DFT (LDA) gives SnZrSe4 [P2/m] (+3% biaxial strain in the (100) plane) (remark: doubtful: the k-mesh, or the interpolation on it, may be too coarse) a mean density of states in a window of roughly ±0.2 eV centred on E_F of 0.261 states/eV per atom.

RPBE gives rock-salt ZnTe [Fm-3m] a mean density of states in a window of roughly ±0.2 eV centred on E_F of 0.472 states/eV per atom and an avg. Fermi velocity v_F of 6.468 10⁵ m/s.

PBE+D2 predicts that Pd6GeSi2 [P-6] (remark: doubtful: the k-mesh, or the interpolation on it, may be too coarse) has a mean density of states in a window of roughly ±0.2 eV centred on E_F of 0.223 states/eV per atom.

r2SCAN+rVV10 gives Zr4HfC2N3 [R3m] (at 8 GPa) (remark: doubtful) a mean density of states in a window of roughly ±0.2 eV centred on E_F of 0.221 states/eV per atom.